{"compound": "C DB (three Si back bonds) with the DB atom replaced by P near the interface of SiO2 on the (0001) and (000-1) faces of 4H-SiC", "system": "0.9 Å into the 4H-SiC from its (000-1) carbon-face interface with SiO2 (interface 2)", "method": "r2SCAN meta-GGA", "remark": "one site in one model; shallow levels aren't counted", "charge state stable throughout the bandgap of 4H-SiC [e]": 0.00}